PbZn4Se3Te2 (R3m), on the lattice of CdZn4Se3Te2 / PBE / calculated minimum direct energy gap: 0.695 eV
Mg2Zn3O5 (No. 44), +2% uniaxial deformation along [100], cell otherwise fixed / PBE+D3(BJ) / calculated minimum direct energy gap: 1.617 eV; vs measured: Zn0.6Mg0.4O (alloy, wurtzite, P63mc): optical gap = 4.35 eV (film, 298 K, direct-gap plot, excitonic edge, barrier layer, optical transmittance)
Li2P3 (C2/m), at 6 GPa / PBE+D3(BJ) / calculated minimum direct energy gap: 0.787 eV
PbCdSeTe (No. 160) / r2SCAN / calculated minimum direct energy gap: 1.179 eV
TlGaAlP3 (No. 44) / PBE / calculated minimum direct energy gap: 0.950 eV
zincblende beryllium telluride / PBE0@PBE / calculated minimum direct energy gap: 5.152 eV; vs measured: smallest direct gap = 4.1 eV (zinc blende, 300 K, optical reflection)
K2TeCl6 (P21/c) / PBE / calculated minimum direct energy gap: 2.923 eV
SnPbCd2Zn4Te8 (No. 6), (010)-plane biaxial strain: -2.4% / revPBE / calculated minimum direct energy gap: 1.270 eV
PbTe, sheet / HSE06 / calculated minimum direct energy gap: 1.530 eV
Au2ZnSiS4 (No. 121), external pressure of 4 GPa / WC / calculated minimum direct energy gap: 0.414 eV
In4P3As (No. 8) / GW (G0W0 from PBE) / calculated minimum direct energy gap: 0.884 eV
CdZn2O3 (Cmc21), -2% biaxial strain in the (001) plane / HSE06@PBE / calculated minimum direct energy gap: 1.730 eV